r²SCAN+rVV10//rev-vdW-DF2 gives the reaction Mo((CH3)3CN)2(N(CH3)2)2* → Mo((CH3)3CN)2(N(CH3)2)* + N(CH3)2* on Mo(110) precovered with 9.1 O per nm² (1.75 nm² cell) (remark: the same calculation in rev-vdW-DF2 missed its lab check on clean surfaces' barriers; the saddle has no imaginary mode on a rigid slab) an E_TS relative to the gas-phase reactant of -3.20 eV and a transition-state destabilisation relative to the clean surface, both energies referenced to the gas (positive = less stable) of 1.34 eV. RPBE//rev-vdW-DF2 gives the reaction Ru(C6H6)(chd)* → Ru(C6H6)* + chd* on Ru(0001) precovered with 7.5 H per nm² (1.59 nm² cell, chd: 1,3-cyclohexadiene) (remark: only an estimate, as no saddle converged) an E_TS relative to the gas-phase reactant of 3.81 eV.